wurtzite aluminium nitride, zinc-zinc pair (Zn_{Al}–Zn_{Al}), charge +1, spin 3/2, about Cs symmetry, nucleus: N with 3 Al at 1.89 to 1.91 Å and 1 Zn at 2.17 Å, with the most spin, mean of 2 alike | HSE06 | p contribution to the site's PAW-sphere spin magnetisation: 0.392 electrons
monoclinic HfO2 in P21/c, La on Hf's site, charge +2, spin 3/2, about C1 symmetry, nucleus: O with 3 Hf at 2.09 to 2.24 Å and 1 O at 2.31 Å, 8.01 Å from the atom with the most spin | HSE06 (remark: a lower, rearranged state exists) | p contribution to the site's PAW-sphere spin magnetisation: 0.352 electrons
monoclinic zirconium(IV) oxide, nitrogen-scandium pair (N_{O}–Sc_{Zr}), charge -1, spin 1/2, on the O site with 4 Zr at a mean 2.21 Å, about C1 symmetry, nucleus: N with 3 Zr at 2.15 to 2.21 Å and 1 Sc at 2.56 Å, part of the defect and with the most spin | HSE06 (remark: this charge is never the stable one) | p contribution to the site's PAW-sphere spin magnetisation: 0.508 electrons
β-Ga2O3 in C2/m, In on Ga's site next to interstitial O, charge -1, spin 1/2, on the Ga site with 6 O at a mean 2.00 Å, about C1 symmetry, nucleus: O with 3 Ga at 1.86 to 1.92 Å, 2.15 Å from the atom with the most spin | HSE06 (remark: this charge is never the stable one) | p contribution to the site's PAW-sphere spin magnetisation: 0.147 electrons